{"compound": "HfNbCN", "space_group": "R3m, No. 160", "method": "rev-vdW-DF2", "density of states within about 0.2 eV of the Fermi level [states/eV per atom]": 0.323, "mean Fermi velocity [10⁵ m/s]": 6.766}
{"compound": "vanadium tantalum silicide (VTa₃Si₄)", "space_group": "Pmmm, No. 47", "method": "LDA", "density of states within about 0.2 eV of the Fermi level [states/eV per atom]": 0.472}
{"compound": "Ta₂Nb₃C₂N₃", "space_group": "Amm2, No. 38", "method": "PBE", "density of states within about 0.2 eV of the Fermi level [states/eV per atom]": 0.496}
{"compound": "Ti₃S₂Se₂Te₂", "space_group": "C2/m, No. 12", "method": "rev-vdW-DF2", "density of states within about 0.2 eV of the Fermi level [states/eV per atom]": 0.368}
{"compound": "GeSiCSn", "space_group": "Cm, No. 8", "method": "r2SCAN+SOC", "density of states within about 0.2 eV of the Fermi level [states/eV per atom]": 0.260}
{"compound": "iridium platinum nickel silicide (IrPt₂NiSi₄)", "space_group": "Pm, No. 6", "system": "(010) in-plane biaxial strain of +1%, no out-of-plane cell relaxation", "method": "PBE", "density of states within about 0.2 eV of the Fermi level [states/eV per atom]": 0.253}
{"compound": "B2 ScAl", "method": "PBEsol+U", "density of states within about 0.2 eV of the Fermi level [states/eV per atom]": 0.408, "mean Fermi velocity [10⁵ m/s]": 4.486}
{"compound": "NbReGe2Si2", "space_group": "Cm", "method": "PBEsol", "density of states within about 0.2 eV of the Fermi level [states/eV per atom]": 0.243}
{"compound": "Sr2TiCoO6", "space_group": "P4/mmm", "method": "PBE", "density of states within about 0.2 eV of the Fermi level [states/eV per atom]": 0.443, "spin polarisation near the Fermi level [%]": -87.31, "largest spin moment on one atom [μB]": 1.030}
{"compound": "Mo", "space_group": "Im-3m", "system": "+2.4% uniaxial strain along [111]", "method": "PBE", "density of states within about 0.2 eV of the Fermi level [states/eV per atom]": 0.631, "mean Fermi velocity [10⁵ m/s]": 7.854, "energy relative to the unstrained cell [meV/atom]": 7.303, "uniaxial stress, positive in tension [GPa]": 5.781}
{"compound": "lead niobium tin oxide (Pb₂NbSnO₆)", "space_group": "P4/mmm, No. 123", "system": "under 2.5 GPa pressure", "method": "PBE", "density of states within about 0.2 eV of the Fermi level [states/eV per atom]": 0.340}
{"compound": "lead antimonide (PbSb)", "space_group": "Fm3̄m, No. 225", "method": "PBE", "remark": "doubtful: the k-mesh, or the interpolation on it, may be too coarse", "density of states within about 0.2 eV of the Fermi level [states/eV per atom]": 0.733, "mean Fermi velocity [10⁵ m/s]": 11.28}
{"compound": "GaSb (gallium antimonide)", "space_group": "P4/mmm, No. 123", "method": "PBE", "density of states within about 0.2 eV of the Fermi level [states/eV per atom]": 0.473}
{"compound": "lutetium osmium silicide (LuOs₂Si₂)", "space_group": "I4/mmm, No. 139", "method": "PBE", "density of states within about 0.2 eV of the Fermi level [states/eV per atom]": 0.604, "Drude plasma energy (mean over directions) [eV]": 4.692, "Drude plasma energy (in the basal plane) [eV]": 4.417, "Drude plasma energy (along c) [eV]": 5.199, "resistivity times mean free path, ρλ (mean over directions) [10⁻¹⁶ Ω m²]": 11.70, "resistivity times mean free path, ρλ (in the basal plane) [10⁻¹⁶ Ω m²]": 13.19}
{"compound": "Ta5TiN3", "space_group": "Cm", "method": "r2SCAN+rVV10", "density of states within about 0.2 eV of the Fermi level [states/eV per atom]": 0.294}
{"compound": "TaWCo6", "space_group": "P-6m2", "method": "LDA (VWN)", "density of states within about 0.2 eV of the Fermi level [states/eV per atom]": 0.983}
{"compound": "Al₂PCl", "space_group": "R3̄m, No. 166", "system": "in the In₂PCl lattice", "method": "AM05", "density of states within about 0.2 eV of the Fermi level [states/eV per atom]": 0.325}
{"compound": "Pd₂Ni₂SiGe₃", "space_group": "Pm, No. 6", "system": "+3% equibiaxial strain in (001)", "method": "r2SCAN", "density of states within about 0.2 eV of the Fermi level [states/eV per atom]": 0.281}
{"compound": "La2MnAlSe6", "space_group": "P4/mmm", "method": "PBEsol", "remark": "doubtful", "density of states within about 0.2 eV of the Fermi level [states/eV per atom]": 0.170, "spin polarisation near the Fermi level [%]": 4.26, "largest spin moment on one atom [μB]": 3.318}
{"compound": "HfTiN", "space_group": "Cmmm", "system": "-2% biaxial strain in the (010) plane", "method": "PBE", "density of states within about 0.2 eV of the Fermi level [states/eV per atom]": 0.469, "energy relative to the unstrained cell [meV/atom]": 15.49, "mean in-plane stress, positive in tension [GPa]": -8.968}
{"compound": "W2Ru", "space_group": "P-3m1", "method": "LDA (VWN)", "density of states within about 0.2 eV of the Fermi level [states/eV per atom]": 1.299, "mean Fermi velocity [10⁵ m/s]": 4.061}
{"compound": "Pt4Co2Ge3", "space_group": "Amm2", "method": "PBEsol", "density of states within about 0.2 eV of the Fermi level [states/eV per atom]": 0.680, "spin polarisation near the Fermi level [%]": -42.61, "largest spin moment on one atom [μB]": 0.789}
{"compound": "ordered MnS₀.₅Te₀.₅", "space_group": "R3̄m, No. 166", "system": "in the Cd₂STe lattice", "method": "PBE", "density of states within about 0.2 eV of the Fermi level [states/eV per atom]": 0.366, "mean Fermi velocity [10⁵ m/s]": 3.067, "spin polarisation near the Fermi level [%]": -2.32, "largest spin moment on one atom [μB]": 4.397}
{"compound": "CuC2N2Se2", "system": "sheet, on the lattice of CuC2N2S2", "method": "r2SCAN+SOC", "density of states within about 0.2 eV of the Fermi level [states/eV per atom]": 0.397}